TiGe<sub>3</sub>O<sub>8</sub> (Cmmm, orthorhombic); rigid-ion Morse (force field); volume 9.7 Å3/atom
BaCoCu9Si4 (C2/m); PBE; formation enthalpy -0.16 eV per atom